Formula & Symmetry & Functional & Result \\
\hline
BCuLi$_2$S$_5$Sn (510) & C222$_1$ & r2SCAN & surface energy 0.4 J/m2 \\
F$_2$HgO$_3$S & P2$_1$/c & HSE06+D3 & magnetization M 0.0 μB per atom \\
InSe$_3$Y & R3m & vdW-DF3-opt2 & atomic volume 28 A^3/atom \\
perovskite CaIrO$_3$ & - & r2SCAN & density ρ 8.07 g/cm3; formation energy ΔE$_{cp}$ relative to the most competing phases 72 meV per atom; cohesive energy (E$_{coh}$) 5.37 eV atom⁻¹ \\
AlLa$_2$O$_6$Rh (11$\bar{2}$0) & R$\bar{3}$ & r2SCAN & ionization potential 5.2 eV \\
CHfN$_4$Sc$_3$Th & C2/m & r2SCAN & magnetization M 0.0 μB per atom \\
K2Zn13Te14 & P42/nmc & HSE06 & calculated energy band gap 2.0 eV \\
B$_2$Mo$_2$Ti (201) & P4/mbm & r2SCAN & E$_{vac}$ − E$_F$ 4.4 eV \\